Simulation summary

With RPBE, we obtain for the (010) surface of K16Cd8OTe15 (space group P-1) (remark: relaxed again to a volume 14% larger than its try's) an adsorption energy of H by RPBE of 1.84 eV.
Calculations on MgP4O11 (space group P-1) with r2SCAN+rVV10 yield a net moment of 0.00 μB/atom.
With r²SCAN, we obtain for GeSi7 (space group I-42m) a net moment of 0.00 μB/atom.
Calculations on Cs2Hf4Zr2C3O6 (space group P21/c) with r²SCAN yield a volume of 15.8 Å³/atom.